- amorphous-phase Al3O3N, one triplet O2 molecule, most stable location in one simulation box, center-to-nearest-atom distance in undisturbed glass: 1.72 Å, shortest contact: O···Al 1.98 Å: r²SCAN on r²SCAN+rVV10 geometries (remark: not checked against measurements; a learned potential made the glass; bonds of the glass change; the search can miss sites where the gas takes an electron or reacts; the gas is partly an ion, which semilocal DFT favours; some of the gas's spin passes to the glass) gas insertion energy E_ins (w.r.t. the free gas, negative for binding) 2.09 eV
- m-ZrO2, H-Sr pair (H_i–Sr_Zr), charge -1, atom: Zr with 7 O at 2.13 to 2.19 Å and 1 H at 2.31 Å, 2.3 Å from the defect: r2SCAN ground-state Bader charge of Zr 2.65 e, Δq_Bader(Zr) relative to the pristine bulk -0.01 e
- amorphous In-Zn oxide (In:Zn = 5:1), In atom (bonded to 5 O at 2.05 to 2.29 Å), defect-free, quenched sample 3: LAK on r²SCAN geometries (remark: such values missed their lab check, which had only other elements; a learned potential made the glass) indium-115 quadrupolar coupling C_Q -161 MHz
- N_O near the Al2O3/GaN(0001) interface, 0.8 Å into amorphous Al2O3 from interface 1, Ga face (0001) of GaN against Al2O3, site bonded to 2 Al + 1 Ga: HSE06 (remark: one site in one model) integrated spin density in charge state 0 1 μB, nearest-neighbor distance of the N atom, to Ga, charge state 0 1.869 Å, net atomic charge on the N atom from IAO population analysis, charge state 0 -0.69 e, peak single-atom spin from Hirshfeld population analysis, on N, in the 0 charge state 0.77 μB
- single adsorbed silver atom on (110)-oriented tungsten strained 1.5% in biaxial tension: transition-state theory on RPBE (remark: not checked against measurements; the prefactor is assumed, and may be tenfold off; only a scale, as the barrier is under 3 kT) hopping rate per path in the easiest direction at 400 °C 8.4e+11 s⁻¹
- wurtzite AlN (space group P63mc, no. 186), Zn-Ca pair (Zn_Al–Ca_Al), charge -1, spin 1/2, about Cs symmetry, nucleus: Al with 4 N at 1.87 to 1.90 Å, 4.5 Å from the atom with the most spin, mean of 2 alike: HSE06 (remark: rough, as it's sensitive to the k-mesh; the isotropic part lacks core polarization) isotropic component of the aluminum-27 hyperfine interaction 2.40 MHz, ²⁷Al dipolar hyperfine coupling b (A_∥ = a_iso + 2b) 1.24 MHz
- amorphous indium zinc oxide with an atomic In:Zn ratio of 2:1, O atom (bonded to 2 In and 2 Zn; 3.08 Å from the defect) at an O vacancy holding two H (charge 0; as two H on metals; the missing O was bonded to 1 In and 2 Zn; nearest metals Zn at 2.0 Å, In at 2.1 Å, Zn at 2.3 Å, In at 3.4 Å and In at 3.4 Å): HSE06 on r²SCAN geometries (remark: such values missed their lab check; a learned potential made the glass) ¹⁷O C_Q 3.07 MHz
- elementary step Ni(CH3)Cl* + H* → NiCl* + CH4* on Ni(111): RPBE//rev-vdW-DF2 (remark: the saddle is only one stage's, and another may be higher; DFT didn't follow the whole path) E_act vs. separately adsorbed reactants 0.38 eV
- cubic BAs (space group F-43m), Nb on B's site, with the pure elements as reservoirs: rev-vdW-DF2 with HSE06 band edges (remark: not checked against measurements) defect formation energy with E_F halfway between the VBM and CBM 4.33 eV, stable charge state q at midgap E_F 0.00 e
- β-Si3N4(0001) (Cl: 6.0 nm⁻², NH: 6.0 nm⁻²), etch step (*N)2(*NH)SiCl + H2O(g) → (*N)(*NH)SiCl(OH) + *NH (H2O breaking the Si-N back bond (to *N)), periodic slab with a lateral area of 1.50 nm²: HSE06-D3(BJ)//r²SCAN+rVV10 (remark: one edge is a state of the slab's back) calculated electronic gap of the starting thin slab model, counting surface states 4.97 eV, vacuum-aligned HOMO level of the starting slab -7.06 eV, lowest unoccupied level of the slab relative to the vacuum level before reaction -2.09 eV, calculated thin-slab energy gap with the products still on the surface, taking surface states into account 5.00 eV
- the reaction SiCl3I* → SiCl3* + I* on Co/Si-terminated CoSi2(110): harmonic transition-state theory on optB88-vdW//rev-vdW-DF2 (remark: the same calculation in rev-vdW-DF2 missed its lab check on barriers) log10 of the rate constant of the forward reaction in s⁻¹ at 200 °C 8.9, log10 of the rate constant of the forward reaction in s⁻¹ at 300 °C 9.5, log10 of the rate constant of the forward reaction in s⁻¹ at 400 °C 10.0, log10 of the reverse rate constant in s⁻¹ at 300 °C, per site at unit coverages -1.0, log10 of the probability of reaction per surface impingement from the gas at 300 °C -0.8
- amorphous InGaZnO_x (In/Ga/Zn molar ratio 2/3/1), O atom (bonded to 1 In and 2 Ga; 3.84 Å from the defect) at interstitial H (charge -1; as a hydroxyl; nearest metals Zn at 2.2 Å, In at 2.4 Å, In at 2.6 Å, In at 2.8 Å and Ga at 3.3 Å): r2SCAN (remark: not checked against measurements; a learned potential made the glass; metals trap two of the electrons, and in HSE06 such forms are almost never as stable as charge +1; without the cell's charged background, about 0.2 eV higher per unit of positive charge; with the core hole its sign may differ) O 1s XPS binding energy shift (initial-state approximation) referenced to the mean of all O sites in the defect-free film 0.03 eV, O 1s binding energy shift in the initial-state approximation, relative to the same atom without the defect 0.53 eV
- bare Cu(100), ordered monolayer of the amine C10H6F17N (R-NH2 → RNH2*, R = 1H,1H,2H,2H-perfluorodecyl): BEEF-vdW on rev-vdW-DF2 geometries (remark: not checked against measurements; a small difference, which magnifies errors) reaction energy ΔE_r per molecule inserted into the monolayer (from 2.25 to 2.63 molecules/nm², negative if downhill) -1.4 eV, reaction energy ΔE_r per molecule inserted into the monolayer (from 2.63 to 3.16 molecules/nm², negative if downhill) -0.8 eV
- monoclinic Ga2O3, Si-Fe pair (Si_Ga–Fe_Ga), +1 charge state, S = 5/2, on a 4-fold coordinated Ga site (mean Ga–O distance 1.84 Å) and a 6-fold one (mean Ga–O distance 2.00 Å), near-Cs symmetry: r²SCAN on HSE06 geometries sum of Fe atomic spin populations 4.20 electrons, sum of Ga atomic spin populations 0.04 electrons, sum of O atomic spin populations 0.75 electrons, sum of Si atomic spin populations 0.00 electrons
- gaseous Ni(OOH)Cp: ωB97M-V//ωB97X-D3(BJ) ground-state spin multiplicity (2S+1) 3
- Ir(CH2CHCH2)3(ads) → Ir(CH2CHCH2)2(ads) + CH2CHCH2(ads) on O-covered Ir(111), initial O coverage 7.4 atoms nm⁻², simulation cell of 1.61 nm² in the surface plane: rev-vdW-DF2 (remark: this method missed its lab check on clean surfaces' barriers) activation barrier relative to the adsorbed reactant 0.30 eV
- bare NiSi (010) substrate (Pnma axes, b < a, c), N atom (bonded to 2 C and Zr, and to Si of the surface; one of 2 alike) of intact adsorbed Zr(NMe2)4, adsorbate coverage of 0.44 per nm²: r²SCAN on r²SCAN+rVV10 geometries (remark: the thin slab distorts; the surface is metastable, as it has a lower form; partly dissociated, with a bond stretched by over 18%) ground-state Bader charge of N -1.53 e, Bader charge of N with the core hole (hole charge included) -1.34 e, number of electrons gained by the adsorbate on core-hole formation from Bader analysis, which overestimates the charge transfer 0.45
- a Ga vacancy near the interface of HfO2 on GaAs(110), 5.0 Å into the GaAs from interface 2, the lower (110) face of GaAs against HfO2, at a site bonded to 4 As: HSE06 (remark: one site in one model; one charge is only metastable; the defect moves or rebonds away from this site; this method missed its lab check) Fermi level above the amorphous HfO2 VBM at which charge states +2 and +1 have equal formation energy 2.75 eV, E_c − E(+2/+1), amorphous HfO2 2.80 eV
- planar-constrained hexagonal h-ZnO with 33.3% of the cations replaced by Mn, 0 GPa, Zn32Mn16O48 quasirandom supercell, single configuration: r2SCAN (remark: not checked against measurements; an electronic state is unsure; a structure has almost no gap, so the k-mesh may be too coarse; sensitive to the k-mesh or electronic state) total energy difference with respect to the wurtzite phase 82.3 meV per formula unit
- gaseous ScEt3, name: triethylscandium: r²SCAN-D4//ωB97X-D3(BJ) (remark: not checked against measurements) ionization energy without geometry relaxation 7.37 eV, adiabatic ionization energy 6.87 eV, adiabatic electron affinity (rearranged anion) 0.37 eV, VDE of the anion after isomerisation 0.80 eV
- Ge dangling bond back-bonded to three Ge atoms near the Al2O3/Ge(001) interface, 0.7 Å into the Ge from interface 1, the upper (001) face of Ge against Al2O3, total charge 0, reaction: Ge-H + H′2 → Ge-H′ + HH′: HISS (remark: one path at one site in one model; an end point may not be fully relaxed; more than one step, with one saddle converged; the path dips below its start; HSE06 and r2SCAN have different tops; not checked against measurements) E_a (forward) 0.29 eV
- 4H-SiC (space group P63mc, no. 186), F-Be pair (F_C–Be_Si), 4H polytype, charge 0, spin 1/2, on the hexagonal site of Si and the quasi-cubic site of C, about C1 symmetry, nucleus: Si with 3 C at 1.85 to 1.86 Å, with the most spin: PBEsol on HSE06 geometries (remark: this charge is never the stable one) spin density integrated over the atom's Voronoi cell 0.362 electrons
- the aqueous cleavage of the Si-Si bond of SiH-Si at a corner of a ten-atom cage cut from silicon and capped with H, as on a (111) face (a cluster model of silicon) by water (helped by H3PO4), 3 further explicit waters, etchant at 1 mol/L, an alternative to the lowest path found, associative path: r²SCAN-D4/SMD//B3LYP-D4 (remark: this method missed its lab check) ΔG‡ at 25 °C (maximum rise in G from the reactants or any prior minimum) 161.8 kJ mol⁻¹
- dimerized Ge(100) (2×1) with a single Cl chemisorbed on every dimer atom, recoil ejection of Ge from the surface, out-of-plane outward kick to Ge, recoil energy 10.42 eV, surface bonds 4 Ge-Ge, 3.28 Å below the highest atom, 1.28 nm² cell, T 0 K, one MD run: r²SCAN molecular dynamics peak restoring force on Ge 4.68 eV/Å, upward shift of the germanium atom where the force is largest 0.69 Å, ejection angle from the surface normal as the Ge clears the surface 46 °, surface-parallel component of the Ge kinetic energy at escape 0.34 eV, kinetic energy in the slab upon escape of the germanium atom 1.40 eV, largest displacement of any substrate atom when the germanium atom breaks free of the surface 0.92 Å
- the reaction Rh(hfac)(CO)2* → Rh(CF3C(O)CC(CF3)O)(CO)2* + H* on Rh(111) precovered with 7.6 O per nm², 1.57 nm² cell, hfac: hexafluoroacetylacetonate: optB88-vdW//rev-vdW-DF2 (remark: the same calculation in rev-vdW-DF2 missed its lab check on clean surfaces' barriers; the layer rearranges into a higher form than its reference, and a lower one may exist; the layer has a lower arrangement that the search missed; the barrier may be too high, as the path starts above the reactants' lowest state; the surface itself rearranges; the search may have missed a lower arrangement of the layer) activation barrier relative to the adsorbed reactant 2.58 eV
- B-substituted Si site at the coincidence heterointerface of Si-terminated CoSi2(111) with body-centered cubic Ta(110), one solute atom per 1.22 nm², with Ta strained 0.5% and -1.5% to fit a 5:8 surface-cell match at 24.7° rotation: RPBE (remark: the same calculation in r2SCAN missed its lab check; an idealized interface, with no sites tried inside the Ta; the conductor would break within itself first) change in Griffith work of interfacial separation per solute atom (Rice-Wang, negative if embrittling), solute on the tantalum fracture surface 0.60 eV
- the reactant complex of the gas-phase abstraction Ru(cymene)(chd) + CH3 → Ru(cyclo[C(CH(CH3)2)CHCHC(CH2)CHCH])(chd) + CH4, doublet; chd: 1,3-cyclohexadiene, cymene: p-cymene: ωB97M-V//ωB97X-D3(BJ) (remark: not checked against measurements) H − H(separated reactants) at 298 K -4.9 kJ mol⁻¹
- NH2O⁻ etching step breaking the Si-H bond of Si(OH)-H on an edge of a ten-atom silicon cage cluster (H-capped, (100)-face-like), aqueous, extra explicit waters: 3, etchant: 1 M, mechanism: associative: PBE0-D3(BJ)/SMD//B3LYP-D4 (remark: this method missed its lab check) ΔG‡ at 25 °C (maximum rise in G from the reactants or any prior minimum) 55.5 kJ mol⁻¹, per-bond log10 TST rate (rate in s⁻¹) for 1 M etchant at T = 25 °C 3.1
- one Ga atom on free-standing monolayer 1H-MoS2 with three empty S columns about one ring: rev-vdW-DF2 on r²SCAN+rVV10 geometries (remark: not checked against measurements; leaving the opening costs more) penetration barrier through the sheet from the landing site 1.11 eV, through-plane migration barrier across the sheet from the deepest site 0.98 eV
- Al8SbAs7 (space group F-43m), Br on Sb's site, an ordered alloy: HSE06 d_min(Br–Al), q = +2 2.70 Å, displacement of Br from the lattice site in charge state +2 0.03 Å, d_min(Br–Al), q = 0 2.62 Å, displacement of Br from the lattice site in charge state 0 0.13 Å
- amorphous InGaZnO_x (In/Ga/Zn molar ratio 2/1/3), O atom (bonded to 2 In and 2 Zn; 3.62 Å from the defect) at an O vacancy (charge 0; the missing O was bonded to 2 In and 1 Zn; nearest metals In at 1.7 Å, In at 2.2 Å, Zn at 2.4 Å, In at 3.0 Å and In at 3.1 Å): LAK on r²SCAN geometries (remark: such values missed their lab check; a learned potential made the glass) ¹⁷O C_Q 2.84 MHz
- reaction of H2PO4⁻ with Si(OH)2-O in the Si(OH)2O(SiH2O)3 ring (cluster model of SiO2) in aqueous solution, breaking the Si-O bond, extra explicit waters: 3, etchant: 1 M, mechanism: associative: ωB97M-V/C-PCM//B3LYP-D4 (remark: this method missed its lab check) ΔG‡ at 25 °C (maximum rise in G from the reactants or any prior minimum) 71.6 kJ mol⁻¹, per-bond log10 TST rate (rate in s⁻¹) for 1 M etchant at T = 25 °C 0.2